DFT results

- austenite (Fe): PBE (remark: not the ground state; doubtful) density 8.671 g/cm³, mean distance to the nearest neighbour 2.473 Å [experiment: density = 7.65 g/cm³ (γ, fcc, high-temperature phase)]
- Li2PbMgP2O8 in P-3: PBE density 4.640 g/cm³, mean distance to the nearest neighbour 1.742 Å, lattice constant a 5.053 Å, lattice constant c 7.046 Å, mean distance from the Pb site to its 12 nearest neighbours 2.853 Å
- HfZrIn in No. 46: LDA density 10.04 g/cm³, mean distance to the nearest neighbour 2.809 Å, lattice constant a 5.495 Å, lattice constant b 6.803 Å, lattice constant c 6.809 Å, mean distance from the In site to its 10 nearest neighbours 2.902 Å
- MgS in No. 156: PBE density 2.024 g/cm³, mean distance to the nearest neighbour 2.466 Å, lattice constant a 4.034 Å, lattice constant c 26.24 Å, mean distance from the Mg site to its 4 nearest neighbours 2.467 Å [experiment: MgS (cubic, Fm-3m): density = 2.68 g/cm³ (298 K)]
- spinel CdAl2O4 in No. 227, +1.6% uniaxial strain parallel to [001]: PBEsol density 5.159 g/cm³, mean distance to the nearest neighbour 1.964 Å, shortest distance from O to its first shell of neighbours 1.939 Å, longest distance from O to its first shell of neighbours 2.114 Å, mean transverse strain -0.634 %
- Sn3Bi2 in Pn-3m: PBEsol density 6.878 g/cm³, mean distance to the nearest neighbour 3.119 Å, lattice constant a 7.203 Å, mean distance from the Sn site to its 4 nearest neighbours 3.119 Å
- Na2H2OSe in No. 6: LDA density 2.724 g/cm³, mean distance to the nearest neighbour 1.572 Å, lattice constant a 3.673 Å, lattice constant b 4.022 Å, lattice constant c 5.989 Å, β of the conventional cell 100.0 °
- SnO2 in No. 12: PBE density 5.716 g/cm³, mean distance to the nearest neighbour 2.017 Å, lattice constant a 13.24 Å, lattice constant b 4.028 Å, lattice constant c 6.884 Å, β of the conventional cell 107.4 ° [experiment: SnO2 (cassiterite, tetragonal, P42/mnm): density = 6.992 g/cm³ (X-ray)]